| formula | space group | system | theory | electronic density of states near the Fermi level (within about 0.4 eV) [states/eV per atom] |
|---|---|---|---|---|
| Mg5Sc4 | No. 139 | substitutional indium impurity at the magnesium site (next to 8 Mg and 4 Sc), x_In = 5% | GGA-PBEsol | 0.992 |